Formula  Space group  System  Theory  Mean phonon thermal conductivity at 300 K from ML-potential Boltzmann transport with mass substitution on one element [W/mK]  Largest principal value of the MLIP-BTE lattice thermal conductivity tensor at 300 K after mass substitution on one element [W/mK]  Smallest principal value of the MLIP-based BTE lattice thermal conductivity tensor at 300 K with the mass of one element artificially altered [W/mK]  Lattice thermal conductivity anisotropy ratio κ_max/κ_min at 300 K (BTE, machine-learned potential, one element's mass changed)  MLIP-BTE mean phonon thermal conductivity κ_ph at 300 K with no isotopic disorder and the atomic mass of one element replaced [W/mK]  MLIP-BTE average phonon linewidth normalized by frequency at 300 K with mass substitution on one element [%]
Zn2TiSiN4  I-4  temperature: 300, mass of: Si, mass: 72.6  Boltzmann equation in PET-MAD, on a structure that the potential relaxed and DFT didn't, with Si's mass set to 72.6  38.17  38.66  37.93  1.02  40.23  0.8